First-principles data

Compound & Space group & System & Functional & Remark & Bulk modulus [GPa] \\
\hline
RuAs2 & Pnnm & on the lattice of FeAs2 & PBEsol & - & 289 \\
HfSSe & R3m, no. 160 & - & rev-vdW-DF2 & - & 39 \\
HgCd4Te5 & Cm, no. 8 & - & Stillinger-Weber (force field) & - & 43 \\
IrTaO4 & Cmmm, no. 65 & - & revPBE & - & 243 \\
AlYB2N4 & Pm, no. 6 & - & PET-OMat-S (machine-learned potential) & doubtful: the cell is unstable against strain in DFT & 165 \\
Co3FeSi4 & R3 & - & MACE-MPA-0 (machine-learned potential) & - & 238 \\
GaAlN2 & R3m, no. 160 & - & PET-OMat-S (machine-learned potential) & - & 180 \\
NiFeSr2O6 & Fm-3m, no. 225 & - & PET-OMat-S (machine-learned potential) & - & 120 \\
Mg2GeTiO6 & Cc, no. 9 & - & SevenNet-l3i5+D3(BJ) (machine-learned potential) & - & 102 \\
In2GaAsSb2 & P3m1, no. 156 & - & PBE & - & 42 \\
FeRu & Pm-3m & - & PBEsol & - & 250 \\
zinc silicon nitride & R-3m, no. 166 & at the lattice parameters of ZnGeN2 & PBEsol & - & 155 \\